Compound & Symmetry & Theory & Remark & Result & measured \\
\hline
tetragonal BaMg$_{2}$LaFe & P4/mmm & SevenNet-l3i5 (machine-learned potential) & without LO-TO splitting & highest optical phonon frequency at Γ 249 1/cm & - \\
chalcopyrite CdGeP$_{2}$ & - & GGA-PBEsol & - & elastic tensor component C$_{33}$ 101.1 GPa; elastic tensor component C$_{44}$ 49.71 GPa; Hill-averaged Poisson ratio 0.286; polycrystalline longitudinal sound velocity 5.188 km/s; polycrystalline transverse sound velocity 2.840 km/s; Debye temperature from elastic constants 335.6 K & Debye temperature 340 K (chalcopyrite, calorimetric, 0 K value, low-temperature specific heat) \\